Calculated properties

ring opening of adsorbed cyclo[C(CHC)CH(O)CHCCH] to CHCCHCH(O)CCHC* on Rh(100) was studied in r²SCAN+rVV10//rev-vdW-DF2 (remark: the same calculation in rev-vdW-DF2 missed its lab check), where its activation barrier from the adsorbed reactant equals 0.87 eV.
the transfer of one nitrogen atom from N2O* to the surface, leaving NO*, on Mo(110) initially covered with 2.3 EtCp groups/nm² (in-plane cell area 1.75 nm²) was studied in optB88-vdW//rev-vdW-DF2 (remark: the same calculation in rev-vdW-DF2 missed its lab check on clean surfaces' barriers; an adsorbed state may be short-lived; it may split as it lands), where its activation barrier from the adsorbed reactant equals 0.53 eV.